Computed values

- ordered FrBr0.75Cl0.25 in Pm-3m: r2SCAN+rVV10 energy separation ΔE to the next valence band 0.00 eV
- perovskite strontium hafnium sulfide in Pnma: r2SCAN meta-GGA energy separation ΔE to the next valence band 0.00 eV
- C2H18F6N8O2Si in P-1: r2SCAN+rVV10 energy separation ΔE to the next valence band 0.19 eV
- yttrium oxyfluoride (YOF) in Pnma: r2SCAN meta-GGA energy separation ΔE to the next valence band 0.00 eV
- RuC4O4I2 in C2/c: r2SCAN+rVV10 energy separation ΔE to the next valence band 0.00 eV
- monoclinic silicon pyrophosphate: r2SCAN meta-GGA energy separation ΔE to the next valence band 0.00 eV
- LiH2As3O9 in P21/c: r2SCAN meta-GGA energy separation ΔE to the next valence band 0.00 eV
- Cs2Sb4S7 in P21/c: r2SCAN+rVV10 energy separation ΔE to the next valence band 0.00 eV
- LiAu(IO3)4 in P-1: r2SCAN+rVV10 energy separation ΔE to the next valence band 0.18 eV
- Cs3SbBr2F6 in C2/m: r2SCAN meta-GGA energy separation ΔE to the next valence band 0.04 eV
- V2Ba2TeO10 in Pbca: r2SCAN meta-GGA energy separation ΔE to the next valence band 0.00 eV
- ordered Cs0.5Rb0.5BeBr3 in C2/c: r2SCAN+rVV10 energy separation ΔE to the next valence band 0.01 eV
- Ca8H2As4O in I4/mmm: r2SCAN meta-GGA energy separation ΔE to the next valence band 0.12 eV
- NaGe3P3 in Pmc21: r2SCAN meta-GGA energy separation ΔE to the next valence band 0.00 eV
- RuMg2CaH8 in P-3m1: r2SCAN meta-GGA energy separation ΔE to the next valence band 0.78 eV
- YCuMg14O16 in P4/mmm: r2SCAN meta-GGA energy separation ΔE to the next valence band 0.59 eV
- CsCd2Zn2As3 in P4mm: r2SCAN+rVV10 energy separation ΔE to the next valence band 0.00 eV
- FePSe in P21/c: r2SCAN meta-GGA energy separation ΔE to the next valence band 0.31 eV
- SnRbCsTe3 in P-1: r2SCAN+rVV10 energy separation ΔE to the next valence band 0.03 eV
- NbCa2N3 in Cmce: r2SCAN meta-GGA energy separation ΔE to the next valence band 0.10 eV
- CdAgNa2Cl5 in Cmc21: r2SCAN+rVV10 energy separation ΔE to the next valence band 0.00 eV
- sanbornite (barium disilicate): r2SCAN meta-GGA energy separation ΔE to the next valence band 0.00 eV
- Ge5F12 in P21/c: r2SCAN+rVV10 energy separation ΔE to the next valence band 0.00 eV
- In2Ba3O5Te in P4/mmm: r2SCAN meta-GGA energy separation ΔE to the next valence band 0.00 eV